{"compound": "mullite-type Bi2Al4O9", "method": "r2SCAN meta-GGA", "explicit (electron-phonon) part of the temperature derivative of the energy gap at room temperature [meV/K]": -0.57, "electron-phonon zero-point renormalization of the band gap (fixed lattice) [meV]": -412, "electron-phonon renormalization of the band gap at room temperature (fixed lattice) [meV]": -506}
{"compound": "CoSbS", "space_group": "No. 61", "method": "r2SCAN meta-GGA", "explicit (electron-phonon) part of the temperature derivative of the energy gap at room temperature [meV/K]": -0.25, "electron-phonon zero-point renormalization of the band gap (fixed lattice) [meV]": -46, "electron-phonon renormalization of the band gap at room temperature (fixed lattice) [meV]": -95}
{"compound": "BaSe2", "space_group": "No. 15", "method": "r2SCAN meta-GGA", "explicit (electron-phonon) part of the temperature derivative of the energy gap at room temperature [meV/K]": -0.90, "electron-phonon zero-point renormalization of the band gap (fixed lattice) [meV]": -139, "electron-phonon renormalization of the band gap at room temperature (fixed lattice) [meV]": -332}
{"compound": "L21 Fe2TiSi", "method": "r2SCAN meta-GGA", "rate of change of band-gap energy with temperature at room temperature [meV/K]": -0.19, "ΔEg(ZPR) [meV]": -67, "band gap renormalization at room temperature [meV]": -98, "change in band gap from 0 to 300 K [meV]": -31, "isotropic average of the electronic dielectric tensor": 25.50}
{"compound": "La3Cu3Sb4", "space_group": "No. 220", "method": "r2SCAN meta-GGA", "explicit (electron-phonon) part of the temperature derivative of the energy gap at room temperature [meV/K]": -0.21, "electron-phonon zero-point renormalization of the band gap (fixed lattice) [meV]": -28, "electron-phonon renormalization of the band gap at room temperature (fixed lattice) [meV]": -75}
{"compound": "B3 MgTe", "method": "r2SCAN meta-GGA", "explicit (electron-phonon) part of the temperature derivative of the energy gap at room temperature [meV/K]": -0.90, "electron-phonon zero-point renormalization of the band gap (fixed lattice) [meV]": -114, "electron-phonon renormalization of the band gap at room temperature (fixed lattice) [meV]": -324}
{"compound": "ordered chalcopyrite ZnSnP2", "method": "r2SCAN meta-GGA", "lattice dilation term of the bandgap temperature coefficient at room temperature [meV/K]": -0.09, "lattice expansion contribution to the zero-point renormalization of the band gap [meV]": -25, "implicit (lattice dilation) shift of Eg at room temperature from its static-lattice value [meV]": -38}
{"compound": "dolomite (CaMg(CO3)2)", "method": "r2SCAN meta-GGA", "explicit (electron-phonon) part of the temperature derivative of the energy gap at room temperature [meV/K]": -1.23, "electron-phonon zero-point renormalization of the band gap (fixed lattice) [meV]": -1125, "electron-phonon renormalization of the band gap at room temperature (fixed lattice) [meV]": -1325}
{"compound": "wurtzite ZnO", "method": "r2SCAN meta-GGA", "explicit (electron-phonon) part of the temperature derivative of the energy gap at room temperature [meV/K]": -0.38, "electron-phonon zero-point renormalization of the band gap (fixed lattice) [meV]": -217, "electron-phonon renormalization of the band gap at room temperature (fixed lattice) [meV]": -287}
{"compound": "LaVO4", "space_group": "No. 125", "method": "r2SCAN meta-GGA", "lattice dilation term of the bandgap temperature coefficient at room temperature [meV/K]": 0.01, "lattice expansion contribution to the zero-point renormalization of the band gap [meV]": -5, "implicit (lattice dilation) shift of Eg at room temperature from its static-lattice value [meV]": -2}
{"compound": "wurtzite-stannite Cu2ZnSiS4", "method": "r2SCAN meta-GGA", "rate of change of band-gap energy with temperature at room temperature [meV/K]": -0.40, "ΔEg(ZPR) [meV]": -121, "band gap renormalization at room temperature [meV]": -187, "change in band gap from 0 to 300 K [meV]": -66, "isotropic average of the electronic dielectric tensor": 6.70}
{"compound": "Ca4Al6O13", "space_group": "No. 217", "method": "r2SCAN meta-GGA", "lattice dilation term of the bandgap temperature coefficient at room temperature [meV/K]": -0.02, "lattice expansion contribution to the zero-point renormalization of the band gap [meV]": -41, "implicit (lattice dilation) shift of Eg at room temperature from its static-lattice value [meV]": -38}
{"compound": "chalcopyrite MgSiP2", "method": "r2SCAN meta-GGA", "explicit (electron-phonon) part of the temperature derivative of the energy gap at room temperature [meV/K]": -0.29, "electron-phonon zero-point renormalization of the band gap (fixed lattice) [meV]": -83, "electron-phonon renormalization of the band gap at room temperature (fixed lattice) [meV]": -136}
{"compound": "zinc-blende AlN", "method": "r2SCAN meta-GGA", "explicit (electron-phonon) part of the temperature derivative of the energy gap at room temperature [meV/K]": -0.34, "electron-phonon zero-point renormalization of the band gap (fixed lattice) [meV]": -353, "electron-phonon renormalization of the band gap at room temperature (fixed lattice) [meV]": -405}
{"compound": "Cs3MgH5", "space_group": "No. 140", "method": "r2SCAN meta-GGA", "explicit (electron-phonon) part of the temperature derivative of the energy gap at room temperature [meV/K]": -0.55, "electron-phonon zero-point renormalization of the band gap (fixed lattice) [meV]": -437, "electron-phonon renormalization of the band gap at room temperature (fixed lattice) [meV]": -535}
{"compound": "chalcopyrite-type ZnSiP2", "method": "r2SCAN meta-GGA", "lattice dilation term of the bandgap temperature coefficient at room temperature [meV/K]": -0.02, "lattice expansion contribution to the zero-point renormalization of the band gap [meV]": 7, "implicit (lattice dilation) shift of Eg at room temperature from its static-lattice value [meV]": -1}